Calculated properties

disilicon dinitride oxide in Cmc2_1, #36, O-site Se (SeO) by r2SCAN -> Bader charge of the Se atom (defect charge +1) -0.83 e, Bader charge of the Se atom (defect charge 0) -1.35 e